Simulation summary

| compound | case | method | remark | QCC C_Q for Zn-67 [MHz] |
|---|---|---|---|---|
| low-density non-crystalline InGaZnO4 (mass density 5.24 g/cm³) | Zn atom (bonded to 4 O; 3.98 Å from the defect) at an O vacancy holding one H (charge +1; as H on metal; the missing O was bonded to 1 In, 1 Ga and 1 Zn; nearest metals Zn at 1.8 Å, In at 2.0 Å, Ga at 2.8 Å, Zn at 3.0 Å and Zn at 3.3 Å) | LAK on r²SCAN geometries | such values missed their lab check; a learned potential made the glass; the structure isn't a minimum in HSE06 | -14.0 |